Calculated properties

ZrWCoSi2 (space group I-4m2); SevenNet-0 (machine-learned potential); atomic volume 15.1 Å³/atom
tetragonal Sc2AgZn intermetallic (space group P4/mmm, tetragonal), Ti_{Sc} center, substituted fraction x = 1/16; r2SCAN; lattice parameter a 3.365 Å; lattice parameter c 6.711 Å; average distance from the impurity site to the 14 nearest atoms 3.084 Å; change in average atomic volume -0.815 %
trigonal Al6PAs3Sb2 (space group P3m1, trigonal), neutral Vac_{Sb} center (site 1 of 2), 48-atom supercell; r2SCAN (remark: doubtful); net spin magnetization integrated over the cell 1 Bohr magnetons
Mg3Ga, (111) film, about 12 Å thick; SCAN+rVV10 (remark: doubtful); electronic density of states near the Fermi level (within about 0.2 eV) 0.412 states/eV per atom
monoclinic Ba3AlSb2SO8 (space group Cm, monoclinic), intermediate defect pair; HSEsol (remark: doubtful: it includes the strain energy of another functional's geometry); energy change ΔE on forming the pair from isolated defects -1.556 eV
CsRbAuCl (space group R3m), (11-20) surface, 9.6 Å film; HSE06; calculated smallest direct gap 3.198 eV
CrIr (space group P-6m2), (11-20) surface, 12.0 Å film; PET-OMat-S (machine-learned potential); surface energy σ 2.85 J m-2
orthorhombic Hf5Co2Pt intermetallic (space group Fmmm, orthorhombic), Au_{Pt} center, substituted fraction x = 1/4; PBEsol; electronic density of states near the Fermi level (within about 0.4 eV) 1.079 states/eV per atom
rhombohedral potassium iron ruthenium oxide (K2FeRuO6) (space group R-3m, rhombohedral); GAM; electronic density of states near the Fermi level (within about 0.4 eV) 0.483 states/eV per atom; spin polarization around the Fermi energy 1.25 %; highest spin magnetic moment among all atomic sites 3.415 Bohr magnetons
tetragonal Y4CNO2 (space group I4/mmm, tetragonal), neutral N_{i} center, 32-atom supercell; PBEsol; electronic density of states near the Fermi level (within about 0.4 eV) 0.213 states/eV per atom
orthorhombic hafnium nickel carbide (Hf2NiC) (space group Cmcm, orthorhombic), (001) surface plane, film thickness 10.1 Å; vdW-DF3-opt2; workfunction 4.04 eV
Mg3Ir2Ag intermetallic, film, in (110) orientation,, thickness ≈ 11 Å, indices referred to the ordered cell; HISS; electronic density of states near the Fermi level (within about 0.2 eV) 0.241 states/eV per atom
tetragonal strontium telluride (SrTe3) (space group P-421m, tetragonal), (100) surface plane, film thickness 3.9 Å; r2SCAN; calculated band-gap energy 0.84 eV
hexagonal nickel boride (Ni7B3) (space group P63mc, hexagonal); r2SCAN; lattice parameter a 6.921 Å; lattice parameter c 4.311 Å
cubic lithium cadmium antimonide (Li2CdSb) (space group Fm-3m, cubic); r2SCAN; atomic volume 19.4 Å³/atom
MoPtNi2 (space group I4/mmm), (100) surface, 9.3 Å film; mBEEF; workfunction 4.92 eV